DFT results

formula & case & theory & remark & QCC C_Q for In-115 [MHz] \\
\hline
non-crystalline InGaZnO$_{4}$ & In atom (bonded to 6 O at 2.09 to 2.29 Å), pristine, quenched model 2 & LAK on r2SCAN geometries & such values missed their lab check, which had only other elements; a learned potential made the glass & 182 \\